Computed values

At the DFT-PBEsol level, the (10-10) surface of Sc3RuRh2Ga3 in P-62m (6.3 Å film) shows a WF of 3.84 eV.
According to HISS, the monoclinic Ag2Al (010) surface in P2_1/m (thickness t = 6.0 Å) has a WF of 4.13 eV.